Simulation summary

Calculations on Y on Hf's site next to Zr on Hf's site in HfO2 [Pca21] (charge 0, spin 1/2, about C1 symmetry, nucleus: Hf with 7 O at 2.02 to 2.22 Å, 2.2 Å from the atom with the most spin) with r²SCAN on HSE06 geometries (remark: the electron may be partly the host's own; the isotropic part lacks core polarization) yield a ¹⁷⁷Hf Fermi contact hyperfine interaction of -20.6 MHz and a ¹⁷⁷Hf anisotropic hyperfine parameter b (A∥ = a + 2b) of -0.63 MHz.
Calculations on an interstitial hydrogen atom complexed with an aluminum dopant on a zirconium site (Hᵢ–Al_Zr) in ordered Hf₀.₅Zr₀.₅O₂ [Pc, no. 7] (polar orthorhombic phase, Hf and Zr in alternate (001) planes, charge +1, spin 1/2, about C1 symmetry, nucleus: Hf with 7 O at 2.05 to 2.27 Å, 2.11 Å from the atom with the most spin) with r²SCAN on HSE06 geometries (remark: a lower, rearranged state exists; the isotropic part lacks core polarization) yield a ¹⁷⁷Hf Fermi contact hyperfine interaction of -13.4 MHz and a ¹⁷⁷Hf anisotropic hyperfine parameter b (A∥ = a + 2b) of -0.31 MHz.